Calculated properties

At the DFT (PBEsol) level, Zn3S2Se (space group P3m1) (+2.4% biaxial strain in the (11-20) plane) shows a calculated electronic band gap of 1.00 eV.
At the DFT (PBE) level, monoclinic Mn<sub>4</sub>CaEuP<sub>4</sub> (space group P2/m) ((001)-plane biaxial strain: +1.6%) shows a calculated electronic band gap of 0.00 eV.
According to DFT (PBE), Pb3Ti2SnO9 (space group Pm) has a calculated electronic band gap of 2.04 eV.
Experiment gives Ba0.5Sr0.5TiO3 (alloy, Pm-3m) an optical gap of 3.05 eV (film, spin-coated at 5500 rpm on Si(100), annealed 850 C, reflectance Tauc plot). At the GW (G0W0 from PBE) level, orthorhombic ordered Ba<sub>0.5</sub>Sr<sub>0.5</sub>TiO<sub>3</sub> (space group Amm2) shows a calculated electronic band gap of 3.33 eV.
According to HSE06@PBE, rhombohedral ordered Cd<sub>0.5</sub>Mg<sub>0.5</sub>GeO<sub>3</sub> (space group R3) has a calculated electronic band gap of 3.87 eV.
At the GW (G0W0 from PBE) level, cubic perovskite yttrium orthoaluminate shows a calculated electronic band gap of 4.64 eV.
Measurements on unstrained MoN (hexagonal, ordered, P63mc) find a band gap of 0 eV (a metal, no gap). At the DFT (PBE) level, delta2-molybdenum mononitride (under uniaxial strain of +4.5% in the [11-20] direction) shows a calculated electronic band gap of 0.00 eV.
In experiments on HfO2 (amorphous), the band gap is 5.7 eV (electron energy loss spectroscopy). At the HSE06@PBE level, orthorhombic hafnium oxide (HfO<sub>2</sub>) (space group Pca2<sub>1</sub>) shows a calculated electronic band gap of 6.26 eV.
According to DFT (PBE), orthorhombic VZr<sub>3</sub>CN<sub>3</sub> (space group Amm2) has a calculated electronic band gap of 0.00 eV.
According to optB88-vdW, monoclinic ordered Sn<sub>0.5</sub>Si<sub>0.125</sub>Ge<sub>0.375</sub> (space group Cm) ((001)-plane biaxial strain: -1.5%) has a calculated electronic band gap of 0.00 eV.
At the HSE06@PBE level, trigonal ordered AlTe<sub>0.5</sub>Se<sub>0.25</sub>S<sub>0.25</sub> (space group P3m1) shows a calculated electronic band gap of 1.55 eV.
According to DFT (LDA), HfTiSiGe (space group Pmma) has a calculated electronic band gap of 0.00 eV.